{"compound": "monoclinic HfO2", "space_group": "P21/c", "system": "Si on Hf's site next to a vacancy of O, charge +1, spin 1/2, on the O site with 3 Hf at a mean 2.08 Å, about C1 symmetry, nucleus: Hf with 6 O at 2.02 to 2.29 Å, 3.8 Å from the atom with the most spin", "method": "r2SCAN on HSE06 geometries", "remark": "this charge is never the stable one", "net spin within the atom's Voronoi cell [electrons]": 0.293}
{"compound": "non-crystalline ZrO2", "system": "reaction Zr-O + H2 → Zr-H + H-O of one molecule with one Zr-O bond, bond with the minimum transition-state energy among those sampled", "method": "rev-vdW-DF2 on r2SCAN+rVV10 geometries", "remark": "barely checked against measurements; a learned potential made the glass; probably about 0.2 eV too low, to judge by coupled cluster on molecules; the search is unsure in glasses with a metal; the attacked bond doesn't fully break; a higher saddle may lie on the way", "activation barrier ΔE‡ referenced to the molecule's most stable precursor state at the bond [eV]": 0.37}
{"compound": "amorphous SiO2 with 4.1 OH/nm²", "system": "tetrakis(ethylmethylamido)hafnium adsorbed on a full inhibitor layer of (dimethylamino)trimethylsilane (bound by SiMe3(NMe2) + H* → SiC3H9* + C2H7N; 2.8 per nm²), A = 1.45 nm² per cell", "method": "transition-state theory on optB88-vdW//r2SCAN+rVV10", "remark": "not checked against measurements; one patch of a glass that a learned potential made; the slab has a lower form; with estimated vibrations", "log10(k_des/s⁻¹) for molecular desorption at 150 °C": 9.1, "log10(k_des/s⁻¹) for molecular desorption at 250 °C": 11.3, "log10(k_des/s⁻¹) for molecular desorption at 350 °C": 12.7}
{"compound": "A-type La2O3", "system": "oxygen divacancy (V_{O}–V_{O}), charge -3, spin 3/2, on the O site with 4 La at a mean 2.39 Å and the O site with 4 La at a mean 2.39 Å, about C2h symmetry, nucleus: La with 5 O at 2.40 to 2.90 Å, with the most spin, mean of 2 alike", "method": "HSE06", "remark": "hardly checked against measurements for such a metal; the ground state is unsure; the orbital term is left out, and may be large; the isotropic part lacks core polarization", "isotropic HFCC for lanthanum-139 [MHz]": 135, "lanthanum-139 axial hyperfine parameter b (with A∥ = a + 2b) [MHz]": 5.64}
{"compound": "gaseous AlMe(NH3)", "system": "name: ammine(methyl)aluminium", "method": "ωB97X-D3(BJ)", "zero-point energy [eV]": 1.965}
{"compound": "wurtzite Al0.67Sc0.33N with Hf on 18.8% of the cation sites and compensating vacancies on 6.25% of the cation sites", "system": "stress-free, one quasi-random Al20Sc16Hf9N48 cell", "method": "HSE06", "stiffened longitudinal acoustic velocity along c [km/s]": 6.64}
{"compound": "(100) germanium with a 2×1 dimer reconstruction and every dimer atom singly H-terminated", "system": "etch step (*Ge)2(*GeH)GeF + H2O(g) → (*Ge)2GeF(OH) + *GeH2 (H2O breaking the Ge-Ge dimer bond), simulation cell of 1.28 nm²", "method": "r2SCAN+rVV10", "final-state length of the newly formed Ge–O bond [angstrom]": 1.78, "final-state length of the newly formed Ge–H bond [angstrom]": 1.53}
{"compound": "parallel bilayer of MoSe2 with its upper layer shifted 5/12 of the cell's long diagonal from AbA AbA stacking", "system": "under a vertical pressure of 1 GPa, sites lettered from the bottom, anions in capitals, AbA BcB is at 1/3", "method": "r2SCAN+rVV10", "remark": "not checked against measurements", "total energy (enthalpy under pressure) referenced to AbA BcB stacking [meV per unit cell]": 12.10, "vertical distance between the nearest atomic planes of adjacent layers [angstrom]": 3.186, "electrostatic potential difference (vacuum above minus vacuum below) [mV]": -40.4}
{"compound": "InGaZnO4", "space_group": "P2/m, monoclinic", "system": "Al-N pair (Al_{Zn}–N_{O}), Ga and Zn ordered in rows, charge +1, spin 1/2, on the O site with 2 Ga and 2 Zn at a mean 2.03 Å, about Cs symmetry, nucleus: O with 2 Ga at 1.92 Å, 1 Zn at 2.03 Å and 1 Al at 2.22 Å, 2.79 Å from the atom with the most spin", "method": "r2SCAN on HSE06 geometries", "¹⁷O quadrupole coupling constant [MHz]": 3.78, "net spin within the atom's Voronoi cell [electrons]": 0.026}
{"compound": "beta-PdZn", "space_group": "P4/mmm, tetragonal", "system": "crystal structure from r2SCAN", "method": "r2SCAN + spin-orbit coupling + Boltzmann transport with a constant mean free path", "remark": "not checked against measurements", "orbital MR (B ⊥ I, Bλ = 100 T nm, three-axis average) [%]": 0.67, "orbital MR (B ⊥ I, Bλ = 1000 T nm, three-axis average) [%]": 20, "orbital Δρ/ρ (B ∥ I, three-axis average, Bℓ = 100 T nm) [%]": 0.12, "orbital Δρ/ρ (B ∥ I, three-axis average, Bℓ = 1000 T nm) [%]": 2.8}
{"compound": "gaseous ZnMe(NHMe)", "system": "name: methyl(methylamido)zinc", "method": "r2SCAN-D4//ωB97X-D3(BJ)", "remark": "not checked against measurements", "vertical ionization potential [eV]": 7.85, "adiabatic IP [eV]": 7.67}
{"compound": "gas-phase proton-transfer reaction MoO2I2 + N2H4 → MoO2(NH2NH)I + HI", "method": "transition-state theory with Eckart tunneling on ωB97M-V//ωB97X-D3(BJ)", "remark": "this method missed its lab check on rates", "log₁₀ of the second-order rate constant (cm³ molecule⁻¹ s⁻¹) in the infinite-pressure limit at 100 °C": -15.3, "log₁₀ of the second-order rate constant (cm³ molecule⁻¹ s⁻¹) in the infinite-pressure limit at 200 °C": -15.3, "log₁₀ of the second-order rate constant (cm³ molecule⁻¹ s⁻¹) in the infinite-pressure limit at 300 °C": -15.2, "log₁₀ of the second-order rate constant (cm³ molecule⁻¹ s⁻¹) in the infinite-pressure limit at 400 °C": -15.2}
{"compound": "TiN (100), bare", "system": "tricarbonyl(1,3-cyclohexadiene)ruthenium adsorbed on a full inhibitor layer of pyridine (bound by pyridine → C5H4N* + ½ H2; 4.5 per nm²), 1.78 nm² surface unit cell, gas-phase pressure of 10 Pa", "method": "transition-state theory on optB88-vdW//r2SCAN+rVV10", "remark": "not checked against measurements; its electronic state is in doubt; with estimated vibrations", "log10(θ) at adsorption-desorption equilibrium for the intact molecule, 250 °C, reactions ignored": -8.5}
{"compound": "the reaction CCHCHCCHCHCH2CO* → CCHCHCCHCHCHCO* + H* on Rh(211)", "method": "optB88-vdW//rev-vdW-DF2", "remark": "not checked against measurements", "reaction energy E_rxn, non-interacting separate adsorbates [eV]": 0.00}
{"compound": "dissociation step *SiH2N(CH3)2 → *N(CH3)2 + *SiH2 on the (110) facet of W", "method": "RPBE//rev-vdW-DF2", "transition-state energy relative to the adsorbed reactant [eV]": 0.33}
{"compound": "gaseous Zr(OtBu)4", "system": "name: tetrakis(tert-butoxo)zirconium", "method": "ωB97M-V without VV10//ωB97X-D3(BJ)", "remark": "not checked against measurements", "mean static electronic polarizability volume α′ [Å3]": 38.5}